Within DFT (PBEsol), TaRu2Al3 intermetallic (P4mm) is found to have a bulk modulus of 193 GPa.
Te4Sb3AsI4 (Cm) was studied in SevenNet-l3i5+D3(BJ) (machine-learned potential), where its bulk modulus equals 20 GPa.